Computed values

NaSr2O (Cmme), (001) surface by r2SCAN meta-GGA → work function 2.90 eV
Cs3Sr2F7 (I4/mmm) by r2SCAN, of the electrons alone, at long wavelengths → refractive index 1.470, birefringence 0.008
TiMnAs (P-62m) by r2SCAN+rVV10 (remark: the magnetic order is undecided) → magnetisation 0.20 T, size of the spin polarisation at Fermi level 7 %, lead of parallel spins over the best other order -41 meV per magnetic atom
Mo2Ni (I4/mmm) by r2SCAN meta-GGA → density 10.01 g/cm³, energy above competing phases 105 meV/atom, cohesive energy 5.22 eV/atom, states at Fermi level 0.79 per eV per atom
Sb2O2(SeO4) (C2/c) by r2SCAN+rVV10 → depth of the self-trapped hole's level 1.27 eV, hole self-trapping energy 0.40 eV
Bi8Zn16NbV7O48 (P1) by r2SCAN meta-GGA → density 6.24 g/cm³, energy above competing phases 13 meV/atom, cohesive energy 4.64 eV/atom
Mg2CdS3 (Cmc2_1) by HSE06 hybrid DFT → computed least direct gap 3.71 eV, computed band gap with spin-orbit coupling 3.69 eV
α-KNO3 (Pnma) by r2SCAN+rVV10 → shear modulus 10 GPa, Young's modulus 27 GPa [experimental value: shear modulus 7.17 GPa, Young's modulus 18.9 GPa]
Cs2NbF6 (P-3m1) by HSE06 hybrid DFT → computed band gap 2.39 eV
stannite Cu2HgGeS4 (I-42m), (001) face by r2SCAN meta-GGA → adsorption energy of whole H2O in r2SCAN -0.42 eV
InAl3Te4 (P63mc), (11-20) surface by r2SCAN meta-GGA → surface energy 0.53 J/m²
NaPrSe2 (R-3m), Al interstitial by r2SCAN+rVV10 (remark: may include the filling of a band) → binding energy of one added Al atom -3.35 eV, voltage for one added Al atom -1.12 V
ordered Mg0.8Cd0.2Se (P3m1), Cd-site Ag by the study of a defect (r2SCAN+rVV10, against HSE06's band edges, with one trapped carrier's self-interaction removed) → defect's formation energy in mid-gap, under the growth that favours it 0.37 eV
Hg2Cd2ZnTe5 (I-4m2) by G₀W₀@r2SCAN (with r2SCAN's spin-orbit coupling added) → computed least direct gap by G0W0 with spin-orbit coupling 0.65 eV, computed excess of the least direct gap over the band gap by G0W0 with spin-orbit coupling 0.00 eV
Ni-diopside (CaNiSi2O6) by a learned potential, on slabs that it relaxed and DFT didn't → mean surface energy of the equilibrium shape, from slabs that a learned potential relaxed and DFT didn't 1.26 J/m², share of the equilibrium shape on its main form of face, from slabs that a learned potential relaxed and DFT didn't 38 %, flatness of the equilibrium shape, from slabs that a learned potential relaxed and DFT didn't 1.18, elongation of the equilibrium shape, from slabs that a learned potential relaxed and DFT didn't 1.082, sphericity of the equilibrium shape, from slabs that a learned potential relaxed and DFT didn't 0.92
In6SnBr8 (R-3) by r2SCAN+rVV10 → density 4.60 g/cm³, energy above competing phases 60 meV/atom, cohesive energy 2.79 eV/atom